First-principles data

Task: estimate the r2SCAN+rVV10 result for Ba-doped polar orthorhombic ZrO₂ (Pca2₁) with Ba on 6.25% of cation sites and charge-compensating vacancies on 3.12% of O sites ((111) epitaxial film, -2% biaxial strain, alloy modeled by one Zr₃₀Ba₂O₆₂ SQS).
Answer: mean bond length of Ba 2.597 Å